formula; space group; case; theory; remark; result
Hf2TiSe3Te3; P3m1; pressurized to 2 GPa; r²SCAN+D3(BJ); -; ΔV/V -5.579 %
KCuInGaTe4; I-4; -; r²SCAN+rVV10+SOC; doubtful: it relaxed to a cell whose proportions differ from the given one's by over 8%; enthalpy of formation -0.4 eV per atom
pyrite-type SnO2; -; ε_[111] = +0.5%, uniaxial; PET-MAD-S 1.6 (machine-learned potential); -; lowest optical-branch frequency at the BZ center (negative for an imaginary mode) 108.8 cm-1
SrLiBi; I41md; -; HSE; -; electron effective mass m* 0.09 m₀